Computed values

With r²SCAN, we obtain for PbAg3P7 in P21/m a ⟨d_NN⟩ (Pb site, 6-fold coordination) of 2.882 Å.
Calculations on WPbNa6O8 in P2 with GGA-PBEsol yield a ⟨d_NN⟩ (Pb site, 6-fold coordination) of 2.223 Å.